Br4ClInSn in C2/m
functional: r²SCAN+rVV10
energy above hull: 97 meV/atom
cohesive energy: 2.83 eV/atom
density: 3.66 g/cm³
formation energy with spin-orbit coupling: -0.917 eV/atom